{"compound": "Im-3m Nb(100) on R-3c Fe2O3(01-12)", "method": "r2SCAN+rVV10 with HSE06 band edges", "remark": "this method failed a lab check: a barrier's change between two metals on one substrate", "electron barrier [eV]": 1.03, "hole barrier [eV]": 2.41}